Simulation summary

| crystal | space group | system | functional | result |
|---|---|---|---|---|
| monoclinic ordered In0.5Ga0.5F2 | C2/c | electron carriers | r2SCAN + SOC | maximum S²σ/τ at 300 K for abs(S) ≥ 100 μV/K 3.0 ×10¹⁰ W/(m K² s); maximum S²σ/τ at 600 K for abs(S) ≥ 100 μV/K 10 ×10¹⁰ W/(m K² s) |
| trigonal calcium borophosphate | P3121 | electron carriers | HSE06 + SOC | (PF/τ)_max (300 K) 3.0 ×10¹⁰ W/(m K² s); (PF/τ)_max (600 K) 8.1 ×10¹⁰ W/(m K² s); (PF/τ)_max (900 K) 14 ×10¹⁰ W/(m K² s) |